Q: What does GGA-PBEsol give for PdSc (Pm3̄m)?
A: The bulk modulus K is 125 GPa.

Task: estimate the PET-OMat-S (machine-learned potential) result for La₂PdZn (P4/mmm).
Answer: bulk modulus K 52 GPa

Q: What does SevenNet-0 (machine-learned potential) give for ordered In₁.₅Al₀.₅O₃ (R3)?
A: The bulk modulus K is 160 GPa.

Q: What does MACE-MPA-0 (machine-learned potential) give for ZrMoN2 (P-3m1)?
A: The bulk modulus K is 274 GPa.

Task: estimate the PET-MAD-S 1.6 (machine-learned potential) result for Al₂B₃InN₆ (Cm).
Answer: bulk modulus K 204 GPa

Q: What does MACE-MPA-0 (machine-learned potential) give for vacancy-ordered double perovskite cesium hafnium iodide?
A: The bulk modulus K is 6 GPa.

Task: estimate the SevenNet-l3i5 (machine-learned potential) result for ordered CaZr₀.₅Ti₀.₅O₃ (P4/mmm) (on the lattice of Sr2ZrTiO6).
Answer: bulk modulus K 148 GPa

Task: estimate the GGA-PBEsol result for ordered Mg₀.₅Zn₀.₅S₀.₇₅Se₀.₂₅ (P3m1).
Answer: bulk modulus K 64 GPa

Q: What does SevenNet-0+D3(BJ) (machine-learned potential) give for TiSiO₄ (titanium orthosilicate) (F222)?
A: The bulk modulus K is 73 GPa.

Q: What does GGA-PBE give for C (Fd-3m)?
A: The bulk modulus K is 430 GPa.
When it is measured, the bulk modulus is 442 GPa (diamond).

Q: What does MACE-MPA-0 (machine-learned potential) give for HLiO₇P₂Zn (P1̄)?
A: The bulk modulus K is 60 GPa.

Q: What does DFT-LDA give for NaCl-type cadmium telluride?
A: The bulk modulus K is 62 GPa.
When it is measured, the bulk modulus is 68.7 GPa (6-coordinate, high-pressure phase).